According to r2SCAN+U, Tl2Ni2O5 (space group P4/mmm) has an electrons per atom (filled shells, Tl 6s) of 1.2, a band centre from the Fermi level (filled shells, Tl 6s) of -4.58 eV, an electrons per atom (filled shells, Tl 6p) of 0.7, a band centre from the Fermi level (filled shells, Tl 6p) of -3.65 eV, an electrons per atom (filled shells, Ni 3d) of 8.1 and a band centre from the Fermi level (filled shells, Ni 3d) of -3.47 eV.